DFT results

NbRuIrCo (space group Pmmm), -1.6% biaxial strain in the (001) plane by DFT (PBEsol) -> average volume per atom 13.3 A^3/atom